Simulation summary

Ca2BN2F (space group Pnma, no. 62), holes by r2SCAN with spin–orbit coupling => Seebeck coefficient at 600 K and a carrier concentration of 1e+18 cm⁻³ 619 μV K⁻¹, Seebeck coefficient at 600 K and a carrier concentration of 1e+19 cm⁻³ 422 μV K⁻¹, Seebeck coefficient at 600 K and a carrier concentration of 1e+20 cm⁻³ 229 μV K⁻¹, Seebeck coefficient at 600 K and a carrier concentration of 1e+21 cm⁻³ 69 μV K⁻¹
CaRh3B2 (space group P6/mmm), at 300 K by r²SCAN => median group velocity v_g of the heat carriers in the direction of maximum thermal conductivity 2.9 km s⁻¹, median τ_ph (heat carriers, highest-κ direction) 11 ps
Sn3Se2S2 (space group C2/m) by r2SCAN+rVV10 => max. phonon frequency 287 cm^-1, average phonon wavenumber 149 cm^-1, Debye characteristic temperature from the first moment of the phonon spectrum 286 K, largest phonon band gap 0 cm^-1, zero-point energy 27.8 meV atom⁻¹, constant-volume specific heat (Cv, 298 K) 0.286 J g⁻¹ K⁻¹
zinc-blende GeSi (space group F-43m) by r2SCAN with spin–orbit coupling (remark: The undoped crystal's own electrons and holes change the coefficient by 10 μV/K or more up to 10¹⁹ per cm³ at 900 K, and the second set's often at heavier doping and lower temperature too. Those values hang on the gap, and on giving electrons and holes the same relaxation time. r2SCAN usually makes a gap too narrow. HSE06 gives these bands a gap of 1.04 eV) => thermopower of the undoped material at 600 K assuming DOS-proportional scattering 264 μV K⁻¹, thermopower of the undoped material at 900 K assuming DOS-proportional scattering 159 μV K⁻¹
MgInCrO4 (space group P4122, no. 91) by r2SCAN+U => single-axis rms displacement u_rms (Mg, 0 K) 0.048 angstrom, single-axis rms displacement u_rms (In, 0 K) 0.033 angstrom, single-axis rms displacement u_rms (Cr, 0 K) 0.035 angstrom, single-axis rms displacement u_rms (O, 0 K) 0.052 angstrom
BaAlBO4 (space group Cm, no. 8) by r²SCAN => ω_LO,max 1058 cm^-1
Si (space group C2/m, no. 12) by r²SCAN => total (electronic + ionic) dielectric constant 12.0 [experiment: Si (Fd-3m): static permittivity = 11.8 (DC)]
Y2MoO6 (space group I41/acd, no. 142) by r²SCAN => total (electronic + ionic) dielectric constant 15.9
Ca7NbSi2N9 (space group P21/m), electrons by HSE06 with spin–orbit coupling => Seebeck coefficient at 300 K and a carrier concentration of 1e+18 cm⁻³ -472 μV K⁻¹, Seebeck coefficient at 300 K and a carrier concentration of 1e+19 cm⁻³ -278 μV K⁻¹, Seebeck coefficient at 300 K and a carrier concentration of 1e+20 cm⁻³ -110 μV K⁻¹, Seebeck coefficient at 300 K and a carrier concentration of 1e+21 cm⁻³ -17 μV K⁻¹
Cd3Zn2TeSe4 (space group Imm2) by r2SCAN with spin–orbit coupling (remark: The undoped crystal's own electrons and holes change the coefficient by 10 μV/K or more up to 10¹⁸ per cm³ at 900 K, and the second set's often at heavier doping and lower temperature too. Those values hang on the gap, and on giving electrons and holes the same relaxation time. r2SCAN usually makes a gap too narrow. HSE06 gives these bands a gap of 1.21 eV) => thermopower S (undoped, a direction, 600 K) -97 μV K⁻¹, thermopower S (undoped, a direction, 900 K) -47 μV K⁻¹, intrinsic Seebeck coefficient along the b axis at 600 K -735 μV K⁻¹, intrinsic Seebeck coefficient along the b axis at 900 K -516 μV K⁻¹, undoped c-axis Seebeck coefficient at 600 K -620 μV K⁻¹, undoped c-axis Seebeck coefficient at 900 K -437 μV K⁻¹
Al2TiO5 (space group Cmc21, no. 36) by r²SCAN => strongest IR peak position 545 cm^-1, integrated IR intensity (strongest peak) 2657 km/mol, ΣI_IR 8865 km/mol, ω_LO,max 943 cm^-1
LiNbO3-type PbZnO3 (space group R3c), at 600 K by r²SCAN => cubic anharmonic force as a percentage of the harmonic force at classical thermal displacements 25, percent of heat-carrying phonon scattering due to four-phonon processes 17, percentage contribution of tunneling to thermal conductivity 18